| Formula | Space group | Theory | Energy of mixing from K2CeCu2S4 and K2CeAg2S4 in the C2/m structure [meV/atom] |
|---|---|---|---|
| K2CeCuAgS4 | Cm | DFT (PBEsol) | 13.24 |